| formula | symmetry | measured | theory | K0 [GPa] |
|---|---|---|---|---|
| Bi | Im-3m | Bi (R-3m): bulk modulus = 32 GPa (298 K) | r2SCAN+rVV10 | 60 |
| LiMnCrO4 | No. 74 | - | r2SCAN+U | 141 |